Calculated properties

Rb2ThF6 (space group P-62m, hexagonal) by r²SCAN shifted to the HSE06 gap → n(0) 1.51, electronic dielectric constant 2.27, 589 nm refractive index 1.52, optical birefringence (λ → ∞) 0.004, refractive-index anisotropy at 589 nm 0.004, νd 95
C6H21BN3P (space group Cc, monoclinic) by HSE06 → calculated smallest direct gap 6.22 eV, calculated Eg^SOC 6.17 eV
RuBiSb (space group P21/c, monoclinic) by r²SCAN → 5s orbital population per Sb atom (occupied states) 1.6, occupied Sb 5s band center relative to the valence band maximum -9.38 eV, 5p orbital population per Sb atom (occupied states) 3.2, occupied Sb 5p band center relative to the valence band maximum -3.17 eV
iron tribromide (FeBr3) (space group R-3, rhombohedral) by r²SCAN + SOC → MAE density -0.12 MJ/m³, anisotropy energy E_ani -0.084 meV per magnetic atom
CsK2ScI6 (space group R3, rhombohedral) by r²SCAN+rVV10 → average volume per atom 47.3 A^3/atom
BaCaTiO4 (space group P21/m, monoclinic) by r²SCAN (remark: elastically unstable) → elastic modulus c44 6.5 GPa, elastic modulus c55 34.4 GPa, elastic modulus c66 11.0 GPa, elastic modulus c15 -18.7 GPa, elastic modulus c25 -4.4 GPa, elastic modulus c35 -7.2 GPa
Ag3TiF7 (space group R3m, rhombohedral) by r²SCAN → mh (∥ ab) 12 m_e, hole effective mass along [001] 10 m_e
Y2Rh5CuB2 (space group P4/mbm, tetragonal) by r²SCAN → yttrium 4d density of states at the Fermi energy per eV per yttrium atom 0.28, rhodium 4d density of states at the Fermi energy per eV per rhodium atom 0.53, copper 3d density of states at the Fermi energy per eV per copper atom 0.24, boron 2p density of states at the Fermi energy per eV per boron atom 0.26
Pt12In3Bi (space group P4/mmm) by r²SCAN → reflectivity at 450 nm 61 %, reflectivity at 550 nm 61 %, reflectivity at 633 nm 64 %, reflectivity at 650 nm 65 %
diaboleite (Pb2Cu(OH)4Cl2) by r²SCAN+rVV10 → B0 41 GPa
MnFeSi4 (space group P4/mmm) by r²SCAN → Mn atomic magnetic moment μ(Mn) 0.74 μB, Fe atomic magnetic moment μ(Fe) 0.20 μB
Y2CoMnO6 (space group P21/c) by r²SCAN+U → elastic modulus c46 0.5 GPa
Ba2Pd6AuBi (space group R-3, rhombohedral) by r²SCAN → reflectivity at 450 nm 48 %, reflectivity at 550 nm 52 %, reflectivity at 633 nm 51 %, reflectivity at 650 nm 51 %
LiScNiSi (space group F-43m) by r²SCAN shifted to the HSE06 gap → n(0) 4.23, electronic dielectric constant 17.9, 589 nm refractive index 4.66, E_onset (direct absorption, α = 1/μm) 1.35 eV, calculated onset–gap separation (E_onset − E_gap) 0.40 eV, E_onset (direct absorption, α = 10/μm) 1.40 eV
Sc4BBi2 (space group I4/mmm, tetragonal) by r²SCAN → interband ε2 at 0.5 eV 17, interband ε2 at 0.75 eV 17, interband ε2 at 1 eV 23, interband ε2 at 1.25 eV 17, interband ε2 at 1.5 eV 15, interband ε2 at 2 eV 13
La2SbO2 (space group I4/mmm) by r²SCAN → B0 67 GPa
Sr2YPd4Ga3 (space group P-4m2, tetragonal) by r²SCAN → 4d orbital population per Y atom (occupied states) 2.0, centre of gravity of the occupied Y 4d states with respect to the Fermi energy -2.32 eV, 4d orbital population per Pd atom (occupied states) 9.4, centre of gravity of the occupied Pd 4d states with respect to the Fermi energy -3.33 eV, 4s orbital population per Ga atom (occupied states) 1.3, centre of gravity of the occupied Ga 4s states with respect to the Fermi energy -6.44 eV
tantalum trialuminide (TaAl3) (space group I4/mmm, tetragonal) by r²SCAN → real part ε1 of the complex permittivity for 633 nm light 0.60, dielectric loss factor ε″ at 633 nm wavelength 23
nickel(III) phosphate (NiPO4) (space group Pna21, orthorhombic) by r²SCAN+U → average volume per atom 14.1 A^3/atom
Ir2HfIn (space group I4/mmm, tetragonal) by r²SCAN → average volume per atom 16.9 A^3/atom
Mo2CrIr5 (space group Amm2, orthorhombic) by r²SCAN → 4d orbital population per Mo atom (occupied states) 5.2, centre of gravity of the occupied Mo 4d states with respect to the Fermi energy -3.22 eV, 3d orbital population per Cr atom (occupied states) 5.0, centre of gravity of the occupied Cr 3d states with respect to the Fermi energy -2.39 eV, 5d orbital population per Ir atom (occupied states) 7.8, centre of gravity of the occupied Ir 5d states with respect to the Fermi energy -3.83 eV
Ca3La3Si4 (space group Amm2, orthorhombic) by r²SCAN → ΔHf -0.69 eV per atom
Cs2Ta3Cl9 (space group C2/m, monoclinic) by r²SCAN+rVV10 → energy above the hull (EAH) 0.0 meV atom⁻¹, cohesive energy per atom 4.57 eV per atom, crystal density 4.85 g/cm3, ΔHf (incl. SOC) -1.825 eV per atom
Ca2Rh2Al (space group Immm, orthorhombic) by r²SCAN → real part ε1 of the complex permittivity for 633 nm light 1.1, dielectric loss factor ε″ at 633 nm wavelength 12